Computed values

PET-MAD-S 1.6 (machine-learned potential) run on Sr5Si2Se (No. 123) finished: formation energy = -0.7 eV per atom
DFT-LDA run on BeAgGaS3 (P-1) finished: electron band mass = 0.22 m0
GGA-PBE run on Al3In2ScN6 (No. 8) finished: average volume per atom = 13 Å³/atom
GGA-PBEsol run on SnGeSi6O16 (C2/m) finished: formation energy = -2.4 eV per atom
r²SCAN run on PtTe2 (platinum ditelluride) (No. 164), neutral interstitial H, 27-atom cell finished: largest displacement magnitude among host-lattice atoms = 0.536 angstrom
PBE+D3 run on Ge2CO2 (No. 119) finished: formation energy = -0.6 eV per atom
GGA-PBE run on ZrNbCN (No. 156) finished: elastic stiffness constant C33 = 545.1 GPa, elastic stiffness constant C44 = 108.7 GPa
r²SCAN run on TaPO (010) surface (No. 14), 11.4 Å film finished: N(E) within ~0.2 eV of EF = 0.271 states/eV per atom
GGA-PBEsol run on theta-CuAl2 (101) surface, 7.5 Å film finished: N(E) within ~0.2 eV of EF = 0.365 states/eV per atom
r²SCAN run on PdTiGe (10-10) surface (No. 189), 7.6 Å film (remark: doubtful) finished: N(E) within ~0.2 eV of EF = 0.529 states/eV per atom
DFT-LDA run on ZnPtO2 (No. 129), 2D form, 3 layers finished: VBM depth below vacuum = 6.0 eV
PBE+D3(BJ) run on Si3C2Ge (100) surface (No. 5), 15.2 Å film (remark: doubtful: the gap is so narrow that the bands may be crossed or inverted) finished: calculated minimum vertical band gap = 0.095 eV